Calculated properties

- Al<sub>3</sub>InSe<sub>8</sub> (Cm, no. 8): PET-OMat-S+D3(BJ) (machine-learned potential) enthalpy of formation -0.55 eV per atom
- MgScZr (P4/nmm): DFT-PBEsol enthalpy of formation -0.04 eV per atom